DFT results

Within optB88-vdW on rev-vdW-DF2 geometries, an ordered monolayer of the sulfonic acid C6H6O3S (R-SO3H → RSO3* + ½ H2, R = phenyl) on adsorbate-free Ru(0001) surface (surface density 3.17 molecules per nm², 1 in each cell) (remark: not checked against measurements; noisy by about 0.05 eV) is found to have a work function of the uncoated surface of 5.32 eV.
An ordered monolayer of the carboxylic acid C11H5F17O2 (R-COOH → RCOO* + ½ H2, R = 1H,1H,2H,2H-perfluorodecyl) on adsorbate-free Pd(111) surface (surface density 2.54 molecules per nm², 1 in each cell) was studied in rev-vdW-DF2 (remark: not checked against measurements; r2SCAN+rVV10's magnetism here may be an artefact), where its work function of the uncoated surface equals 5.57 eV.
An ordered monolayer of the sulfonic acid C8H18O3S (R-SO3H → RSO3* + ½ H2, R = octyl) on adsorbate-free Al(111) surface (surface density 4.15 molecules per nm², 2 in each cell) was studied in BEEF-vdW on rev-vdW-DF2 geometries (remark: not checked against measurements), where its work function of the uncoated surface equals 4.27 eV.
Within r²SCAN+rVV10 on rev-vdW-DF2 geometries, an ordered monolayer of the thiol C18H38S (R-SH → RS* + ½ H2, R = octadecyl) on adsorbate-free θ-phase TaN(0001) with Ta as the top layer (surface density 3.84 molecules per nm², 2 in each cell) (remark: not checked against measurements) is found to have a work function of the uncoated surface of 5.24 eV.
Within BEEF-vdW on rev-vdW-DF2 geometries, an ordered monolayer of the phosphonic acid C8H19O3P (R-PO(OH)2 → RPO3H* + ½ H2, R = octyl) on adsorbate-free Ti(0001) surface (surface density 3.85 molecules per nm², 2 in each cell) (remark: not checked against measurements; r2SCAN+rVV10's magnetism here may be an artefact) is found to have a work function of the uncoated surface of 4.53 eV.
Within optB88-vdW on rev-vdW-DF2 geometries, an ordered monolayer of the thiol C11H24S (R-SH → RS* + ½ H2, R = undecyl) on clean RuAl(110) (surface density 3.99 molecules per nm², 1 in each cell) (remark: not checked against measurements; r2SCAN+rVV10's magnetism here may be an artefact; noisy by about 0.05 eV) is found to have a work function of the uncoated surface of 4.92 eV.
Within BEEF-vdW on rev-vdW-DF2 geometries, an ordered monolayer of the amine C12H27N (R-NH2 → RNH2*, R = dodecyl) on bare RuO2(110) (2.55 molecules per nm², 1 per cell) (remark: not checked against measurements; r2SCAN+rVV10's magnetism here may be an artefact) is found to have a work function of the uncoated surface of 5.78 eV.
Within optB88-vdW on rev-vdW-DF2 geometries, an ordered monolayer of the thiol C10H5F17S (R-SH → RS* + ½ H2, R = 1H,1H,2H,2H-perfluorodecyl) on clean TiC(100) (surface density 3.57 molecules per nm², 2 in each cell) (remark: not checked against measurements; noisy by about 0.05 eV) is found to have a work function of the uncoated surface of 4.68 eV.